First-principles data

- La2TiVO6 in P21/c: r2SCAN+U with independent particles and r2SCAN+U's gap, at long wavelengths long-wave birefringence by independent particles 0.026, long-wave refractive index by independent particles 2.72
- BaC2O5 in Pna2_1, orthorhombic: HSE06 calculated band gap 7.0 eV
- OsMo4Ta3Hf4 in Amm2, orthorhombic: r2SCAN shear modulus 77 GPa, Young's modulus 205 GPa
- Sn2Sr6NH in Fm-3m, cubic, temperature: 600, bands: hse06, carriers: holes, doping: 19: strained cells' levels (r2SCAN, without spin-orbit coupling) holes' deformation potential 3.5 eV